Calculated properties

- SnSb2Te4 (P63mc): r²SCAN+rVV10 E_f -0.2 eV/atom; vs lab value: SnSb2Te4 (R-3m): formation enthalpy = -143.6 kJ/mol (298 K, EMF measurements)
- Fe2ZnAl3 (C2): DFT-r2SCAN D_calc 5.36 g/cm^3, decomposition energy ΔE_d (compound minus competing phases) 103 meV/atom, E_coh 3.70 eV/atom, electronic density of states at the Fermi level N(E_F) 0.44 per eV per atom
- Cr3C2N (P-62m): DFT-r2SCAN E_f -0.2 eV/atom
- SrCaHgSn (P4/nmm): DFT-r2SCAN shear elastic modulus 28 GPa, Young modulus 68 GPa
- RhIr2V3O12 (Imm2): r²SCAN+U theoretical energy band gap 0.6 eV
- AgAu4I4Cl (I212121): DFT-r2SCAN D_calc 6.33 g/cm^3, decomposition energy ΔE_d (compound minus competing phases) 35 meV/atom, E_coh 2.45 eV/atom
- Cs2W3Mo3Te3Se3 (P-6): G0W0 with spin-orbit coupling theoretical energy band gap 0.5 eV
- Pb3Cd2O8 (P4332), (1 1 0) surface: DFT-r2SCAN ionization potential 7.6 eV
- β-strontium cyanamide (R-3m): r²SCANh optical permittivity ε_opt 2.95, lowest zone-centre optical mode frequency 206 1/cm, highest phonon frequency at Γ with the non-analytical term correction 2214 1/cm
- AgNbO3 (silver niobate) (R-3): Meep, on r²SCAN with the gap of HSE06 wire-grid polarisation extinction ratio for 193 nm light 32.0 dB, pass-axis transmittance of the wire grid at 193 nm 29 %
- MgVO3 (Cmcm): r²SCAN+U phonon mean free path at 50% cumulative lattice thermal conductivity at 600 K (BTE, r2SCAN+U) 18.7 nm, relative weight of four-phonon processes in the scattering of heat-conducting phonons at 600 K (r2SCAN+U Boltzmann transport) 31.8 %
- YI3 (yttrium iodide) (R-3c): G0W0 with spin-orbit coupling theoretical energy band gap 4.2 eV
- Bi5V3O15 (P1), temperature: 300: DFT-HSE06 maximum directional lattice thermal conductivity κ_lat at room temperature (BTE with HSE06 force constants) 1.59 W m⁻¹ K⁻¹, average lattice thermal conductivity without isotope scattering at room temperature from the Boltzmann transport equation using HSE06 1.11 W m⁻¹ K⁻¹, fraction of the scattering of heat-carrying phonons arising from four-phonon (4ph) processes in an HSE06 Boltzmann transport calculation at room temperature 14.6 %, cutoff MFP giving half of the total lattice thermal conductivity at room temperature by the BTE with the HSE06 hybrid functional 9.6 nm, 300 K lattice thermal conductivity (LTC) along a from the Peierls–Boltzmann equation using HSE06 1.16 W m⁻¹ K⁻¹, κ_ph,b (300 K, HSE06 BTE) 1.39 W m⁻¹ K⁻¹
- Hf2NbCu (P4/mmm): DFT-r2SCAN E_f 0.0 eV/atom
- K3TmO3 (C2/m): DFT-HSE06 D_calc 3.71 g/cm^3, decomposition energy ΔE_d (compound minus competing phases) 73 meV/atom
- Ta2W3Si10 (I4/mmm): r²SCAN+rVV10 E_f -0.4 eV/atom
- ScHTe (P-6m2): DFT-r2SCAN E_f -1.1 eV/atom
- ScAsTe (Pnma): Boltzmann equation in r²SCAN coherence fraction κ_C/(κ_P + κ_C) at room temperature from r2SCAN BTE calculations 3.61 %, r2SCAN Boltzmann-transport lattice thermal conductivity anisotropy (highest/lowest direction) at room temperature 1.70, minimum principal component of κ_ph(300 K) from the BTE at the r²SCAN level 3.39 W m⁻¹ K⁻¹, ⟨Γ/ω⟩ (phonon BTE, r2SCAN, 300 K) 1.08 %, κ_l,avg at room temperature (r²SCAN) 4.5 W m⁻¹ K⁻¹
- MnTi2O4 (Pnnm): DFT-r2SCAN D_calc 4.56 g/cm^3, decomposition energy ΔE_d (compound minus competing phases) 32 meV/atom, E_coh 6.25 eV/atom; vs lab value: MnTi2O4 (spinel, Fd-3m): density = 4.48 g/cm³ (X-ray density)
- Y3ScO6 (R-3), temperature: 300: Boltzmann equation in the hybrid HSE06 direction-averaged lattice thermal conductivity κ_lat at room temperature from the HSE06 phonon BTE 12.22 W m⁻¹ K⁻¹, smallest principal value of the lattice thermal conductivity tensor at room temperature (HSE06) 11.4 W m⁻¹ K⁻¹, ratio of largest to smallest principal lattice thermal conductivity at room temperature from the phonon Boltzmann equation at the HSE06 level 1.11, mean ratio of phonon linewidth to phonon frequency at room temperature from the Boltzmann equation with HSE06 force constants 1.50 %, ratio of coherences' conductivity κ_C to total lattice thermal conductivity at room temperature (Boltzmann equation, HSE06) 4.00 %
- CaNb2O4 (Pbcm): DFT-HSE06 theoretical min. direct gap 2.36 eV, theoretical E_g (with SOC) 2.14 eV
- Ta2W3Ge2Si8 (C2): r²SCAN+rVV10 net spin moment 0.0 μ_B/atom
- ZrTiO4 (zirconium titanate) (I41/a): DD-r²SCANH with spin-orbit coupling lowest direct band-to-band transition energy minus band gap in DD-r2SCANH 0.15 eV
- CoTiTa2O8 (Immm): r²SCAN+U, with HSE06's ε∞ highest phonon frequency at Γ with the non-analytical term correction 848 1/cm